| compound | space group | case | functional | remark | result |
|---|---|---|---|---|---|
| hexagonal niobium disilicide (NbSi2) | P6222 | antisite mixing between the sublattices, chemical long-range order 0.90 on a scale from 0 for random to 1 for ordered | PBEsol | - | Fermi-level DOS per atom 0.38 states/(eV atom); energy per atom relative to the perfect crystal 0.129 eV/atom |
| atomic Cl adsorbed on Si/Ti-terminated C54-TiSi2(131) (axes a < b < c) | - | - | RPBE//rev-vdW-DF2 | the same calculation in rev-vdW-DF2 missed its lab check | surface binding energy of the adsorbate, E_b (negative if bound) -3.87 eV; formation energy relative to HCl(g) and H2(g) -1.67 eV |